Simulation summary

The reaction Si-O + H2 → Si-H + H-O of one molecule with one Si-O bond in amorphous La2Si2O7 (at one 1.64 Å bond picked for a low product, with the attacked Si bonded to 4 O, and the leaving O to 1 Si and 2 La at angles of 96° and 108° to the bond) was studied in transition-state theory on r2SCAN+rVV10 (remark: not checked against measurements; a learned potential made the glass; other bonds change too; may be several orders of magnitude too high; the search is unsure in glasses with a metal; the highest of 3 saddles; a higher saddle may lie on the way; no tunnelling or back reaction), where its log₁₀ k_eff (effective rate per bond in s⁻¹, equilibrium with 1 bar gas, 25 °C) equals -18.3.
The reaction B-O + CH3OH → B-OCH3 + H-O of one molecule with one B-O bond in amorphous Si₂₈B₆P₄O₇₅ (BPSG, 3 B : 2 P : 14 Si) (B–O scission at a site chosen as representative, 1.35 Å bond, target B bound to 3 O, leaving-group O shared by 1 B and 1 Si with a bridging angle of 149°) was studied in transition-state theory on r2SCAN+rVV10 (remark: not checked against measurements; the glass is a bond-switching model; the attacked bond doesn't fully break; the energy may include a settling of the glass; no tunnelling or back reaction), where its log₁₀ k_eff (effective rate per bond in s⁻¹, equilibrium with 1 bar gas, 400 °C) equals -5.8 and its log₁₀ k_eff (effective rate per bond in s⁻¹, equilibrium with 1 bar gas, 900 °C) equals -1.9.
Within transition-state theory on r2SCAN+rVV10, the reaction Zn-O + CH3OH → Zn-OCH3 + H-O of one molecule with one Zn-O bond in amorphous Zn2SiO4 (at one 2.01 Å bond picked as typical, with the attacked Zn bonded to 4 O, and the leaving O to 1 Si and 3 Zn at angles of 95°, 123° and 135° to the bond) (remark: not checked against measurements; a learned potential made the glass; other bonds change too; may be several orders of magnitude too high; the search is unsure in glasses with a metal; includes a lasting rearrangement of the glass; no tunnelling or back reaction) is found to have a log₁₀ k_eff (effective rate per bond in s⁻¹, equilibrium with 1 bar gas, 25 °C) of -42.5.
The reaction Si-O + H2O → Si-OH + H-O of one molecule with one Si-O bond in TiSi₂O₆ in non-crystalline form (at one 1.66 Å bond between the attacked Si (bonded to 4 O) and the leaving O (bonded to 1 Si and 1 Ti, bond angle 142°), selected for its low transition state) was studied in transition-state theory on r2SCAN+rVV10 (remark: not checked against measurements; a learned potential made the glass; other bonds change too; the search is unsure in glasses with a metal; rough, as the saddle's unstable mode wasn't resolved; counted from a lower form of the glass; no tunnelling or back reaction), where its log₁₀ k_eff (effective rate per bond in s⁻¹, equilibrium with 1 bar gas, 400 °C) equals 4.5 and its log₁₀ k_eff (effective rate per bond in s⁻¹, equilibrium with 1 bar gas, 900 °C) equals 4.5.